Calculated properties

According to PBEsol on r²SCAN geometries, vacancy-mediated migration of iron in Ta2C (#164) (replacing tantalum, with a tantalum-site vacancy as its partner) has a magnetic moment of Fe in the lowest-energy state of 1.82 μ_B.